Relaxed structures from a DFT study of a free-standing (0001) film of 7 cation layers cut from wurtzite (P63mc) AlN; 2×2 cell, with 3 × (OH⁻ added on the positive face and H⁺ added on the negative face), doped with 1 Lu for Al per 33 Å² cell

They can include metastable forms, forms that only their symmetry keeps from distorting, and reference structures, such as a clean host or a free molecule. Many lattices were held, and may come from another functional. Learned potentials proposed many of the starting structures, and made any amorphous part.

A film (27 Al, 6 H, 1 Lu, 28 N and 3 O atoms), relaxed in r2SCAN+rVV10:
65
Lattice="6.2034 0 0 3.1017 5.3723 0 0 0 32.9" pbc="T T F"
H 1.537 0.887 6.993
H 4.66 0.887 6.993
H 6.2 3.556 6.993
N 1.549 0.881 8.016
N 4.648 0.881 8.016
N 3.099 3.568 8.037
N 6.2 3.57 8.016
Al 3.098 1.844 8.584
Al 6.2 1.778 8.615
Al 4.591 4.43 8.585
Al 7.809 4.43 8.584
N 3.098 1.762 10.474
N 6.199 1.778 10.472
N 4.662 4.472 10.475
N 7.737 4.472 10.474
Al 1.555 0.878 11.101
Al 4.64 0.877 11.102
Al 3.097 3.568 11.06
Al 6.199 3.579 11.102
N 1.544 0.885 12.976
N 4.649 0.883 12.977
N 3.096 3.568 12.956
N 6.197 3.567 12.977
Al 3.097 1.782 13.586
Al 6.198 1.778 13.592
Al 4.642 4.464 13.583
Al 7.753 4.461 13.585
N 3.098 1.777 15.468
N 6.196 1.779 15.469
N 4.642 4.468 15.463
N 7.749 4.46 15.466
Al 1.543 0.886 16.083
Al 4.649 0.878 16.082
Al 3.097 3.567 16.084
Al 6.191 3.572 16.076
N 1.541 0.894 17.965
N 4.654 0.868 17.962
N 3.1 3.561 17.964
N 6.18 3.577 17.951
Al 3.108 1.766 18.57
Al 6.191 1.795 18.581
Al 7.739 4.441 18.567
Al 4.64 4.479 18.586
N 7.74 4.4 20.441
N 3.143 1.747 20.452
N 6.18 1.82 20.459
N 4.617 4.51 20.471
Al 4.695 0.814 21.035
Al 3.104 3.533 21.014
Al 1.544 0.957 21.076
Al 6.159 3.604 21.14
O 4.961 0.519 22.754
O 3.277 3.451 22.818
N 1.545 1.068 22.916
N 6 3.786 23.005
Al 4.467 4.682 23.427
Al 2.686 2.125 23.908
Al 7.301 4.733 23.938
Lu 6.029 1.842 24.104
N 3.885 1.037 24.908
O 7.78 3.193 24.85
N 3.832 5.059 25.167
H 3.238 4.415 25.683
H 1.448 0.023 25.805
H 3.684 1.057 25.907

A film (27 Al, 6 H, 1 Lu, 28 N and 3 O atoms), relaxed in r2SCAN+rVV10:
65
Lattice="6.2034 0 0 3.1017 5.3723 0 0 0 33" pbc="T T F"
H 1.519 0.881 6.992
H 4.646 0.88 6.992
H 6.184 3.546 6.993
N 1.532 0.874 8.015
N 4.632 0.874 8.015
N 3.082 3.561 8.036
N 6.184 3.561 8.016
Al 3.082 1.837 8.581
Al 6.184 1.77 8.617
Al 4.575 4.423 8.582
Al 7.792 4.423 8.583
N 3.083 1.754 10.472
N 6.185 1.769 10.473
N 4.647 4.464 10.473
N 7.722 4.464 10.473
Al 1.542 0.869 11.101
Al 4.625 0.87 11.101
Al 3.084 3.56 11.057
Al 6.184 3.571 11.101
N 1.532 0.875 12.977
N 4.635 0.876 12.976
N 3.084 3.56 12.954
N 6.184 3.559 12.975
Al 3.084 1.775 13.587
Al 6.185 1.77 13.591
Al 4.63 4.454 13.585
Al 7.739 4.454 13.579
N 3.084 1.771 15.471
N 6.186 1.77 15.469
N 4.632 4.455 15.467
N 7.735 4.455 15.456
Al 1.531 0.873 16.085
Al 4.638 0.868 16.078
Al 3.077 3.566 16.083
Al 6.188 3.562 16.079
N 1.532 0.872 17.967
N 4.641 0.861 17.957
N 3.07 3.569 17.964
N 6.188 3.561 17.957
Al 3.098 1.77 18.542
Al 6.178 1.776 18.581
Al 4.636 4.443 18.57
Al 7.72 4.454 18.615
N 3.121 1.775 20.401
N 4.629 4.432 20.441
N 6.183 1.776 20.456
N 7.711 4.451 20.533
Al 1.563 0.879 20.955
Al 3.08 3.537 21.014
Al 4.641 0.895 21.102
Al 6.146 3.537 21.199
N 1.67 0.874 22.747
O 3.151 3.488 22.838
O 4.637 1.01 22.902
N 5.974 3.477 23.09
Al 4.518 4.565 23.483
Al 2.989 1.783 23.728
Al 6.513 1.711 23.77
Lu 7.691 4.484 24.218
O 1.618 2.514 24.795
N 3.437 5.357 24.832
N 3.598 0.856 25.328
H 0.643 0.116 25.789
H 4.46 1.171 25.773
H 2.864 1.014 26.008

A bulk crystal (LuN), relaxed in r2SCAN+rVV10 with the lattice free:
{"group": "Fm-3m", "cell": {"a": 4.715}, "sites": [["Lu", "4a", 0, 0, 0], ["N", "4b", 0, 0, 0.5]]}

A film (27 Al, 6 H, 1 Lu, 28 N and 3 O atoms), relaxed in r2SCAN+rVV10:
65
Lattice="6.2034 0 0 3.1017 5.3723 0 0 0 33" pbc="T T F"
H 1.537 0.906 7.026
H 4.661 0.922 7.025
H 6.188 3.565 7.025
N 1.55 0.899 8.049
N 4.65 0.901 8.048
N 6.2 3.585 8.048
N 3.103 3.584 8.069
Al 3.098 1.86 8.619
Al 4.593 4.449 8.619
Al 7.81 4.447 8.604
Al 6.203 1.793 8.653
N 3.095 1.778 10.511
N 6.204 1.794 10.511
N 4.663 4.494 10.511
N 7.737 4.491 10.489
Al 4.641 0.889 11.126
Al 3.093 3.589 11.083
Al 6.206 3.6 11.125
Al 1.557 0.895 11.155
N 1.548 0.901 13.049
N 4.652 0.89 12.995
N 3.09 3.592 12.973
N 6.212 3.591 12.993
Al 3.124 1.814 13.61
Al 6.178 1.81 13.613
Al 4.647 4.451 13.607
Al 7.757 4.48 13.631
N 3.219 1.865 15.468
N 6.084 1.867 15.463
N 4.651 4.342 15.462
N 7.757 4.482 15.542
Lu 1.545 0.898 16.233
Al 4.656 0.917 16.153
Al 3.115 3.58 16.159
Al 6.191 3.58 16.153
N 4.67 0.902 18.067
N 3.106 3.592 18.078
N 6.214 3.591 18.068
N 1.553 0.898 18.362
Al 3.144 1.806 18.749
Al 7.754 4.49 18.74
Al 6.184 1.826 18.792
Al 4.669 4.444 18.78
N 3.159 1.803 20.595
N 4.669 4.431 20.642
N 6.193 1.84 20.657
N 7.756 4.499 20.677
Al 1.576 0.902 21.096
Al 3.107 3.559 21.193
Al 4.674 0.94 21.3
Al 6.207 3.594 21.402
N 1.616 0.876 22.91
O 3.186 3.451 22.981
O 4.668 1.127 23.089
N 6.118 3.615 23.326
Al 4.486 4.564 23.633
Al 2.988 1.715 23.857
Al 6.466 1.73 23.915
Al 7.687 4.337 24.367
O 1.696 2.601 24.914
N 3.179 5.286 24.879
N 3.506 0.373 25.296
H 2.67 0.159 25.838
H 3.297 5.266 25.89
H 4.12 0.821 25.975

A film (27 Al, 6 H, 1 Lu, 28 N and 3 O atoms), relaxed in r2SCAN+rVV10:
65
Lattice="6.2034 0 0 3.1017 5.3723 0 0 0 33" pbc="T T F"
H 1.543 0.921 7.02
H 4.668 0.903 7.022
H 6.222 3.561 7.021
N 1.554 0.899 8.042
N 4.654 0.896 8.045
N 6.208 3.582 8.043
N 3.101 3.581 8.065
Al 6.204 1.79 8.649
Al 3.106 1.857 8.614
Al 4.598 4.445 8.598
Al 7.815 4.447 8.616
N 3.11 1.776 10.506
N 6.206 1.791 10.507
N 4.673 4.488 10.483
N 7.747 4.491 10.508
Al 1.566 0.886 11.123
Al 3.114 3.587 11.077
Al 6.203 3.598 11.121
Al 4.649 0.893 11.152
N 1.557 0.887 12.992
N 4.66 0.899 13.046
N 3.121 3.589 12.967
N 6.197 3.589 12.989
Al 3.084 1.813 13.606
Al 6.235 1.809 13.61
Al 7.765 4.447 13.597
Al 4.655 4.478 13.632
N 7.764 4.334 15.447
N 2.991 1.865 15.464
N 6.334 1.866 15.461
N 4.658 4.481 15.55
Al 1.558 0.92 16.158
Lu 4.666 0.889 16.211
Al 3.089 3.577 16.159
Al 6.231 3.577 16.153
N 1.552 0.911 18.078
N 3.092 3.598 18.079
N 6.222 3.598 18.068
N 4.67 0.9 18.333
Al 3.098 1.811 18.746
Al 4.664 4.478 18.699
Al 6.223 1.832 18.786
Al 7.748 4.472 18.817
N 3.105 1.812 20.595
N 4.663 4.464 20.592
N 6.225 1.849 20.658
N 7.749 4.489 20.726
Al 1.568 0.905 21.153
Al 3.109 3.57 21.192
Al 4.666 0.952 21.256
Al 6.199 3.604 21.403
N 1.615 0.861 22.946
O 3.202 3.446 22.981
O 4.663 1.129 23.062
N 6.104 3.612 23.333
Al 4.478 4.556 23.663
Al 2.993 1.72 23.856
Al 6.455 1.729 23.92
Al 7.671 4.341 24.367
O 1.692 2.608 24.912
N 3.158 5.286 24.889
N 3.505 0.388 25.298
H 2.661 0.19 25.835
H 3.259 5.263 25.902
H 4.124 0.823 25.98

A film (27 Al, 6 H, 1 Lu, 28 N and 3 O atoms), relaxed in r2SCAN+rVV10:
65
Lattice="6.2034 0 0 3.1017 5.3723 0 0 0 33" pbc="T T F"
H 4.644 1.264 7.001
H 3.402 3.412 7.002
H 5.884 3.411 7.002
N 4.643 1.082 8.002
N 3.246 3.502 8.003
N 6.04 3.501 8.003
N 1.541 0.904 8.242
Al 3.057 1.779 8.714
Al 6.229 1.779 8.714
Al 4.643 4.526 8.714
Lu 7.745 4.486 8.669
N 3.116 1.812 10.624
N 6.173 1.812 10.625
N 4.644 4.459 10.624
N 7.746 4.486 10.801
Al 1.543 0.904 11.21
Al 4.644 0.926 11.316
Al 3.113 3.578 11.316
Al 6.176 3.579 11.316
N 1.545 0.904 13.126
N 4.645 0.918 13.186
N 3.107 3.582 13.185
N 6.185 3.584 13.185
Al 3.089 1.795 13.793
Al 6.204 1.796 13.788
Al 4.646 4.492 13.79
Al 7.748 4.485 13.766
N 7.749 4.485 15.648
N 3.092 1.797 15.675
N 6.204 1.798 15.665
N 4.646 4.49 15.669
Al 1.542 0.902 16.293
Al 4.652 0.897 16.273
Al 3.09 3.596 16.279
Al 6.204 3.593 16.273
N 1.54 0.901 18.171
N 4.658 0.897 18.152
N 3.086 3.598 18.163
N 6.207 3.596 18.151
Al 3.108 1.796 18.738
Al 6.192 1.815 18.782
Al 4.655 4.472 18.769
Al 7.738 4.492 18.809
N 3.121 1.79 20.594
N 4.654 4.456 20.642
N 6.197 1.829 20.659
N 7.742 4.499 20.724
Al 1.561 0.904 21.155
Al 3.098 3.557 21.193
Al 4.658 0.942 21.304
Al 6.192 3.595 21.407
N 1.603 0.874 22.953
O 3.184 3.442 22.986
O 4.653 1.131 23.097
N 6.098 3.614 23.339
Al 4.466 4.558 23.656
Al 2.977 1.724 23.877
Al 6.447 1.733 23.939
Al 7.66 4.344 24.381
O 1.68 2.612 24.932
N 3.154 5.283 24.897
N 3.489 0.384 25.315
H 2.648 0.178 25.852
H 3.263 5.25 25.909
H 4.106 0.82 25.999

A film (27 Al, 6 H, 1 Lu, 28 N and 3 O atoms), relaxed in r2SCAN+rVV10:
65
Lattice="6.2034 0 0 3.1017 5.3723 0 0 0 33" pbc="T T F"
H 3.577 3.258 7.007
H 5.718 3.257 7.007
H 1.546 0.9 7.18
N 3.28 3.459 7.958
N 6.015 3.459 7.958
N 4.648 0.971 8.069
N 1.546 0.896 8.204
Lu 7.749 4.41 8.613
Al 3.182 1.747 8.724
Al 6.114 1.746 8.724
Al 4.648 4.449 8.729
N 3.089 1.826 10.624
N 6.207 1.826 10.625
N 4.648 4.488 10.608
N 7.75 4.49 10.785
Al 1.547 0.924 11.253
Al 4.648 0.925 11.265
Al 3.1 3.593 11.307
Al 6.197 3.594 11.306
N 1.548 0.912 13.142
N 4.648 0.932 13.156
N 3.113 3.596 13.176
N 6.185 3.597 13.175
Al 3.1 1.808 13.785
Al 6.199 1.808 13.779
Al 4.649 4.499 13.792
Al 7.751 4.502 13.75
N 7.751 4.498 15.637
N 3.096 1.809 15.666
N 6.204 1.81 15.657
N 4.648 4.5 15.667
Al 1.544 0.915 16.283
Al 4.655 0.909 16.268
Al 3.091 3.607 16.272
Al 6.207 3.604 16.266
N 4.66 0.909 18.145
N 6.21 3.608 18.144
N 1.542 0.913 18.162
N 3.087 3.609 18.156
Al 3.11 1.807 18.731
Al 6.194 1.827 18.775
Al 4.657 4.483 18.76
Al 7.74 4.504 18.802
N 3.122 1.801 20.587
N 4.656 4.468 20.634
N 6.198 1.841 20.652
N 7.743 4.511 20.718
Al 1.562 0.915 21.148
Al 3.099 3.568 21.186
Al 4.659 0.954 21.297
Al 6.193 3.607 21.401
N 1.603 0.885 22.946
O 3.185 3.453 22.979
O 4.653 1.142 23.091
N 6.098 3.625 23.333
Al 4.467 4.569 23.649
Al 2.977 1.735 23.871
Al 6.447 1.744 23.932
Al 7.66 4.355 24.375
O 1.68 2.623 24.925
N 3.154 5.294 24.89
N 3.489 0.395 25.309
H 2.647 0.188 25.846
H 3.263 5.262 25.902
H 4.106 0.831 25.993
